DFT (r2SCAN) gives TiRhGe (space group Pnma) a ΔE_f of -0.8 eV per atom.